We ran DFT-r2SCAN on V_Si near the polar-face nitrided SiO<sub>2</sub>–4H-SiC interface (1.3 Å into the 4H-SiC from interface 2, the C face, (000-1), of 4H-SiC against nitrided SiO2, at a site bonded to 2 C + 2 N) (remark: one site in one model; a metastable level in HSE06; the defect moves or rebonds away from this site; includes a wider rearrangement of the stack; not converged with the cell's size; the same calculation in HSE06 missed its lab check) and found that its ε(+2/+1) − E<sub>VBM</sub>, 4H-SiC is 1.23 eV and its ε(+1/0) − E<sub>VBM</sub>, 4H-SiC is 0.96 eV. We ran optB86b-vdW on r²SCAN geometries on vacancy-assisted Ir migration in RuTi (space group Pm-3m, #221) (Ru-site substitutional–vacancy pair, vacancy also on the Ru site) (remark: not checked against measurements; an upper bound; activation energies built on it missed their lab check) and found that its 3D migration barrier is 4.43 eV and its highest transition-state energy among the impurity hops, referenced to the ground-state impurity–vacancy complex is 3.72 eV. When the reaction AlH3(N(CH3)3)* → AlH3* + N(CH3)3* on Mo(110) precovered with 8.0 Cl per nm² (1.12 nm² cell) is calculated with rev-vdW-DF2 (remark: this method missed its lab check on clean surfaces' barriers; the barrier may be too high, as the path starts above the reactants' lowest state; the layer rearranges into a higher form than its reference, and a lower one may exist; only an estimate, as no saddle converged), the E<sub>a</sub>,app (from the gas-phase reactant) is 0.33 eV. We ran DD-r²SCAN on C on O's site in MgO (space group Fm-3m) (net spin 1 μB at charge -1 and 0 μB at charge -2) and found that its (−1/−2) defect level above the top of the valence band is 6.19 eV and its (−1/−2) defect level below the bottom of the conduction band is 2.43 eV. When the band of the torsion of OH bonded to Hf (the lower in wavenumber of 2 such; one mode per cell) at the reacting site before the step O-Hf(C5H5)(OH)2* + H2O → O-Hf(OH)3* + CpH (earlier: HfCp(NMe2)3 binds at O-H and loses NMe2 as HNMe2, then H2O replaces the grafted group's NMe2 with OH, releasing HNMe2 (twice)) on α-cristobalite SiO<sub>2</sub>(101) with a single-silanol density of 4.9 nm⁻² (slab model with a cell area of 1.6 nm²) is calculated with DFT-PBEsol (remark: such values missed their lab check in r2SCAN+rVV10; less sure, as it couples to atoms that were held), the harmonic frequency is 512 cm⁻¹. When the gas-phase abstraction B(CH3)3 + Br → B(CH2)(CH3)2 + HBr is calculated with transition-state theory with Eckart tunneling on CCSD(T)//ωB97X-D3(BJ) (remark: this method's rates of abstraction were about tenfold off measurements; its basis overbinds saddles with such heavy atoms, so the barrier is probably too low), the log₁₀[k<sub>∞</sub>(100 °C)/(cm³ molec⁻¹ s⁻¹)] is -16.1, the log₁₀[k<sub>∞</sub>(200 °C)/(cm³ molec⁻¹ s⁻¹)] is -15.1, the log₁₀[k<sub>∞</sub>(300 °C)/(cm³ molec⁻¹ s⁻¹)] is -14.4 and the log₁₀[k<sub>∞</sub>(400 °C)/(cm³ molec⁻¹ s⁻¹)] is -13.9. When vanadium incorporated on the Al sublattice in ordered Ga<sub>0.25</sub>Al<sub>0.75</sub>P (space group P-43m, #215) (ordered phase of the alloy) is calculated with DFT-HSE06 (remark: less sure for a partly filled d or f shell; a charge may not be stable; this method missed its lab check), the (+1/0) defect level above the top of the valence band is 0.03 eV and the (+1/0) defect level below the bottom of the conduction band is 2.28 eV. When an adsorbed hydrogen atom on a rhodium (211) surface already bearing 2.2 acetylacetonate groups per square nanometer (1.78 nm² cell, acac: acetylacetonate) is calculated with r²SCAN+rVV10//rev-vdW-DF2 (remark: the same calculation in rev-vdW-DF2 missed its lab check on clean surfaces; the slab's lower magnetic state isn't used), the ΔE<sub>f</sub> (vs. H<sub>2</sub>(g)) is -0.52 eV.